DFT results

## rocksalt FLi, (001) surface, thickness t = 5.9 Å
PBE results
remark: doubtful: it includes the strain energy of another functional's geometry
surface energy: 0.17 J/m²
experiment: FLi (Fm-3m): surface energy 0.34 J/m² (single crystal, solid-vapour)

## t-O2Zr, (101) surface, thickness t = 11.8 Å
rigid-ion Morse (force field) results
remark: doubtful
surface energy: 1.58 J/m²
experiment: O2Zr (tetragonal, P42/nmc): mean surface energy 0.9 J/m² (nanostructure, surface enthalpy, nanocrystalline samples, area from XRD crystallite size, oxide melt solution calorimetry)

## In (No. 229), (111) surface, thickness t = 5.5 Å
r²SCAN results
remark: doubtful: it includes the strain energy of another functional's geometry
surface energy: 0.34 J/m²
experiment: In (I4/mmm): mean surface energy 0.63 J/m² (generally measured just below melting point)

## bcc Fe (No. 229), (110) surface, thickness t = 5.9 Å
PBE results
remark: doubtful: it includes the strain energy of another functional's geometry
surface energy: 2.46 J/m²
experiment: Fe (Im-3m): mean surface energy 1.95 J/m² (in ultra high vacuum or helium)

## GdYN2 (P4/mmm), (110) surface, 7.3 Å film
PBEsol results
surface energy: 1.08 J/m²

## O4TiZr (No. 119), (100) surface, thickness t = 7.8 Å
PBEsol results
surface energy: 0.69 J/m²

## CIn2O (No. 187), (11-20) surface, thickness t = 5.8 Å
PET-OMAD-S (machine-learned potential) results
surface energy: 0.88 J/m²

## AlCu2Ni (No. 156), (11-20) surface, thickness t = 5.3 Å
PBE results
surface energy: 1.45 J/m²